DFT results

[DFT-r2SCAN] ordered Hf0.75Zr0.25O2 (space group I-42m): bulk modulus = 197 GPa
[r2SCAN+rVV10] Mn2ZrSe6 (space group P-3m1): bulk modulus = 36 GPa
[r2SCAN+rVV10] Cu8Ge3 (space group C2/m): bulk modulus = 143 GPa
[DFT-r2SCAN] Sr2ErBiO6 (space group P2_1/c): bulk modulus = 134 GPa
[DFT-r2SCAN] alpha-ThSi2: bulk modulus = 111 GPa
[r2SCAN+rVV10] chalcopyrite CuInTe2: bulk modulus = 52 GPa [experimental value: bulk modulus = 45.4 GPa (chalcopyrite)]
[DFT-r2SCAN] Sc5Si2Sb2 (space group Cmce): bulk modulus = 79 GPa
[DFT-r2SCAN] PtSnSi (space group R-3m): bulk modulus = 87 GPa
[r2SCAN+U] infinite-layer SrCuO2: bulk modulus = 123 GPa
[r2SCAN+U] Mg2NiO3 (space group C2/m): bulk modulus = 181 GPa
[r2SCAN+rVV10] half-Heusler LiInGe (space group F-43m): bulk modulus = 52 GPa
[r2SCAN+rVV10] RhSbSe (space group P2_13): bulk modulus = 128 GPa
[DFT-r2SCAN] RuBe4Zn (space group F-43m): bulk modulus = 167 GPa
[r2SCAN+rVV10] Mg3BiSb (space group P3m1): bulk modulus = 45 GPa
[DFT-r2SCAN] V2Rh5Ge (space group P4/mmm): bulk modulus = 250 GPa
[DFT-r2SCAN] Gd2SbO2 (space group I4/mmm): bulk modulus = 76 GPa
[DFT-r2SCAN] Sr3In2O6 (space group Pmc21): bulk modulus = 112 GPa
[r2SCAN+rVV10] Cu2BeSnTe4 (space group Pmn2_1): bulk modulus = 56 GPa
[DFT-r2SCAN] double perovskite Ba2ZnReO6: bulk modulus = 143 GPa
[r2SCAN+U] Nd3Fe3Sc2O12 (space group Ia-3d): bulk modulus = 155 GPa
[DFT-r2SCAN] K2NaAlAs2 (space group Ibam): bulk modulus = 25 GPa
[r2SCAN+rVV10] Ti3Se3S (space group P6_3/m): bulk modulus = 71 GPa
[DFT-r2SCAN] TiRh2 (space group Cmmm): bulk modulus = 231 GPa
[r2SCAN+rVV10] TiO(SO4) (space group C2/c): bulk modulus = 79 GPa
[DFT-r2SCAN] orthorhombic Y2Mo3O12 (space group Pbcn): bulk modulus = 31 GPa
[DFT-r2SCAN] Dy2HfO5 (space group Cmcm): bulk modulus = 158 GPa
[r2SCAN+rVV10] Sr3Ge2Se7 (space group P2_1/c): bulk modulus = 35 GPa
[DFT-r2SCAN] Ti2AsTe2 (space group R-3m): bulk modulus = 32 GPa
[DFT-r2SCAN] Ca3Ag2Al7 (space group R-3m): bulk modulus = 69 GPa
[r2SCAN+rVV10] Tl4SiS4 (space group Cc): bulk modulus = 23 GPa
[r2SCAN+U] Mn3O4 (space group I41/amd): bulk modulus = 142 GPa [experimental value: bulk modulus = 137 GPa (hausmannite, powder, isothermal, pressure derivative assumed 4, static compression)]
[r2SCAN+rVV10] In2GeSe4 (space group I222): bulk modulus = 21 GPa